First-principles data

r²SCAN+U gives UBrF2 (space group Cmcm) an effective density of states in the valence band at room temperature of 2.5e+21 per cm³, a valence-band separation E<sub>v1</sub> − E<sub>v2</sub> within the VBM spin channel of 0.00 eV and an absolute VBM↑–VBM↓ separation of 2.50 eV.
r²SCAN gives Rh4 Sr1 Zn8 (space group I4/mmm) a L* of 76, an a* of 3, a CIE 1976 b* coordinate of 3 and a chroma (C*<sub>ab</sub>) of 4.
r²SCAN gives Mn1 Si1 Ta1 (space group P-62m) an E<sub>f</sub> of -0.56 eV per atom.
r²SCAN+U gives Cs1 K2 Mn1 O8 P2 (space group C2/m) a net magnetic moment μ of 0.00 μB/atom.
HSE06 predicts that Br6 Mn1 Na2 (space group P2<sub>1</sub>/c) has a size of the largest magnetic moment inside any manganese atomic sphere of 3.58 μ_B.
r²SCAN predicts that Pd6AlSn2 (space group P-62m) has a Fermi-level density of states g(E<sub>F</sub>) in the presence of SOC of 0.33 per eV per atom.
r²SCAN gives Ag9 Ga1 In2 (space group P4/mmm) an ω<sub>p</sub> of 7.92 eV, an rms electron group velocity at E<sub>F</sub> of 12.1 ×10⁵ m/s, a ρλ of 9.84 ×10⁻¹⁶ Ω m², a smallest principal plasma frequency of 7.75 eV, a largest principal plasma frequency of 8.00 eV and a ρλ product along the best axis of 9.62 ×10⁻¹⁶ Ω m².
r²SCAN+rVV10 gives Ba4 P4 Ti1 (space group P4<sub>2</sub>/nmc) a pressure derivative of the band gap of -26.2 meV/GPa, a calculated volumetric deformation potential of the energy gap of 1.16 eV, a calculated logarithmic volume derivative of the minimum direct bandgap of 1.17 eV and a bulk modulus of elasticity of 44.3 GPa.
r²SCAN predicts that Sc4ZrCo5 (space group P4/mmm) has an average net Bader charge per Sc atom of 1.43 e, an average net Bader charge per Zr atom of 1.35 e and an average net Bader charge per Co atom of -1.42 e.
r²SCAN gives Ba1 Co1 Si2 (space group Pmmn) an ε″ (interband, 3 eV) of 8.4 and an ε″ (interband, 5 eV) of 7.3.
r²SCAN gives In4 Pd2 Rh1 (space group I4/mmm) an average interband ε₂ between 800 and 2500 nm of 16.
r²SCAN gives Li1 O8 Os2 Rb1 (space group C2/m) an average net Bader charge per Rb atom of 0.91 e, an average net Bader charge per Li atom of 0.92 e, an average net Bader charge per Os atom of 2.59 e and an average net Bader charge per O atom of -0.88 e.